Computed values

Hg5O2 (P-1) (temperature: 600, doping: 20) was studied in a relaxation time of 10 fs in r2SCAN, where its p-type PF_max (600 K, τ = 10 fs) equals 57.9 μW/(cm K²).